According to DFT-r2SCAN, monoclinic Zr2CoAs (space group P21/m, #11) has a shear modulus of 80 GPa and a Young's modulus of 202 GPa. At the r²SCAN+U level, Co2AlO4 (space group Imma) shows a shear modulus of 94 GPa and a Young's modulus of 246 GPa.